{"formula": "NbCuTe2 (niobium copper telluride)", "sg": "P21/m", "case": "(0 0 1)-oriented surface, 13.8-Å-thick slab", "xc": "MS-B86bl", "near-Fermi-level density of states (DOS, window half-width ≈ 0.2 eV) [states/eV per atom]": 0.290}
{"formula": "intermetallic CrRu5Al4", "sg": "P4/mmm", "xc": "PBEsol", "near-Fermi-level density of states (DOS, window half-width ≈ 0.2 eV) [states/eV per atom]": 0.742, "spin polarization around the Fermi energy [%]": 18.29, "Voigt–Reuss–Hill shear modulus [GPa]": 121.7, "Young's modulus E in the Hill approximation [GPa]": 310.6, "single-crystal elastic constant C11 [GPa]": 363.6, "single-crystal elastic constant C12 [GPa]": 162.3}
{"formula": "intermetallic PtIn2(3 1 1) slab", "sg": "Fm-3m", "case": "3.8-Å-thick slab", "xc": "r2SCAN+SOC", "near-Fermi-level density of states (DOS, window half-width ≈ 0.2 eV) [states/eV per atom]": 0.714}
{"formula": "La2Pd6Sn", "sg": "P-3m1", "xc": "r2SCAN+D3(BJ)-ATM", "near-Fermi-level density of states (DOS, window half-width ≈ 0.2 eV) [states/eV per atom]": 0.569}
{"formula": "intermetallic Hf2TiGa2(1 0 0) slab", "sg": "P4/mbm", "case": "10.4-Å-thick slab", "xc": "HSE06", "near-Fermi-level density of states (DOS, window half-width ≈ 0.2 eV) [states/eV per atom]": 0.390, "spin polarization around the Fermi energy [%]": 16.67, "largest local magnetic moment (spin contribution) [Bohr magnetons]": 1.337}
{"formula": "Sc3Ir2Cu", "sg": "P4/mmm", "case": "(110) surface, 6.7 Å film", "xc": "r2SCAN+D3(BJ)+SOC", "near-Fermi-level density of states (DOS, window half-width ≈ 0.2 eV) [states/eV per atom]": 0.618}
{"formula": "Nb3WMo2", "case": "(001) film, about 14 Å thick ({110} on the underlying cubic axes), with Ta for the outermost Mo", "xc": "r²SCAN", "near-Fermi-level density of states (DOS, window half-width ≈ 0.2 eV) [states/eV per atom]": 0.762}
{"formula": "ScNb2B6", "sg": "P6/mmm", "xc": "EV93", "near-Fermi-level density of states (DOS, window half-width ≈ 0.2 eV) [states/eV per atom]": 0.220}
{"formula": "intermetallic Y2Pt2In(1 0 0) slab", "sg": "P4/mbm", "case": "11.5-Å-thick slab", "xc": "r2SCAN+SOC", "remark": "doubtful", "near-Fermi-level density of states (DOS, window half-width ≈ 0.2 eV) [states/eV per atom]": 0.552}
{"formula": "intermetallic V8Mo4Cr(1 0 0) slab", "sg": "C2/m", "case": "8.5-Å-thick slab", "xc": "PBEsol", "near-Fermi-level density of states (DOS, window half-width ≈ 0.2 eV) [states/eV per atom]": 1.051}
{"formula": "nickel selenide", "sg": "P-3m1", "case": "nanosheet, thickness 1 layer", "xc": "HSE06", "near-Fermi-level density of states (DOS, window half-width ≈ 0.2 eV) [states/eV per atom]": 0.509}
{"formula": "intermetallic AgIn2Sn2(1 0 0) slab", "sg": "I4mm", "case": "13.0-Å-thick slab", "xc": "PBEsol", "near-Fermi-level density of states (DOS, window half-width ≈ 0.2 eV) [states/eV per atom]": 0.467}